First-principles data

When an O atom (bonded to 2 Ga and 1 Zn; 3.32 Å from the defect) at an O vacancy holding one H (charge -1; as H on metal; the missing O was bonded to 1 In and 2 Zn; nearest metals Zn at 1.9 Å, In at 2.2 Å, Zn at 2.4 Å, Ga at 3.0 Å and Zn at 3.5 Å) in amorphous InGaZnO4 is calculated with HSE06 on r2SCAN geometries (remark: such values missed their lab check; a learned potential made the glass; metals trap two of the electrons, and in HSE06 such forms are almost never as stable as charge +1), the quadrupole coupling C_Q of ¹⁷O is 6.21 MHz. We ran HSE06 on r2SCAN geometries on an O atom (bonded to 2 In and 1 Ga; 2.63 Å from the defect) at an O vacancy holding one H (charge +1; as H on metal; the missing O was bonded to 4 In; nearest metals In at 2.0 Å, In at 2.3 Å, In at 2.6 Å, In at 2.6 Å and In at 3.5 Å) in amorphous oxide with a metal composition of In:Ga:Zn = 4:1:1 (remark: such values missed their lab check; a learned potential made the glass) and found that its quadrupole coupling C_Q of ¹⁷O is 4.02 MHz. We ran LAK on r2SCAN geometries on an O atom (bonded to 4 Zn; 3.08 Å from the defect) at an O vacancy holding one H (charge +1; as H on metal; the missing O was bonded to 1 Ga and 3 Zn; nearest metals Zn at 1.8 Å, Zn at 1.9 Å, Zn at 2.3 Å, Ga at 2.8 Å and Zn at 3.3 Å) in amorphous oxide with a metal composition of In:Ga:Zn = 1:3:6 (remark: such values missed their lab check; a learned potential made the glass; the sign means little, as η is near 1) and found that its quadrupole coupling C_Q of ¹⁷O is 2.13 MHz. We ran r2SCAN on an O atom (bonded to 3 Ga; 2.71 Å from the defect) at an O vacancy holding two H (charge +2; as one H on metal and a hydroxyl; the missing O was bonded to 2 Ga and 1 Zn; nearest metals Ga at 1.9 Å, Ga at 2.0 Å, Zn at 2.9 Å, Ga at 3.3 Å and Ga at 3.3 Å) in amorphous In-Ga-Zn oxide (In:Ga:Zn = 1:3:2) (remark: such values missed their lab check; a learned potential made the glass) and found that its quadrupole coupling C_Q of ¹⁷O is 6.18 MHz and its field-gradient asymmetry η is 0.21.